DFT results

formula & space group & functional & remark & ΔH$_f$ [eV/atom] \\
\hline
MgSr$_7$Si$_4$ & P$\bar{4}$3m & PBEsol+D3(BJ) & doubtful: it includes the strain energy of another functional's geometry & -0.35 \\
ZnMgSi & P$\bar{6}$2m & PET-OMAD-S (machine-learned potential) & - & -0.01 \\
Mg2Zn3O5 & I4/mmm & r²SCAN & - & -2.11 \\
MoW$_2$Ta$_3$ & P4/mmm & rev-vdW-DF2 & - & -0.13 \\
PbSnHgMgP$_4$ & I$\bar{4}$ & vdW-DF3-opt1 & - & -0.03 \\
Y$_2$MgGeO$_6$ & R$\bar{3}$ & SevenNet-l3i5 (machine-learned potential) & - & -2.80 \\
GaCu$_2$SbSe$_4$ & I$\bar{4}$2m & PET-OMat-S (machine-learned potential) & - & -0.26 \\
Ag$_3$K$_3$As$_2$ & R$\bar{3}$m & GGA-PBEsol & - & -0.33 \\
PtNb$_2$Zr & P4$_2$/mmc & MS1 & doubtful: it includes the strain energy of another functional's geometry & -0.53 \\
Ga$_3$InSb$_4$ & Pm & r²SCAN+SOC & - & -0.21 \\
B$_3$GaAs$_4$ & P3m1 & r²SCAN & - & -0.01 \\
Cu$_2$AgAu & P4/mmm & GGA-PBEsol & - & 0.00 \\